DFT results

Calculations on a Pb-on-Al substitution in SrNiAl2 (#166) (1 in 16) with DFT-HSE06 yield a substitution energy of 0.2 eV.

With DFT-HSE06, we obtain for MgNiSn2(100) (#65) (4.6 Å film) a density of states within about 0.2 eV of the Fermi level of 0.466 states/eV per atom.

Calculations on Zr3Ti3GaBi2 (#189) with rSCAN yield a computed band gap of 0.0 eV.

Calculations on TiSi(010) (#63) (18.6 Å film) with DFT-r2SCAN yield a mean distance to the nearest neighbour of 2.502 Å, a distance between the film's outermost nuclei of 16.34 Å and a shortest distance between two atoms of 2.381 Å.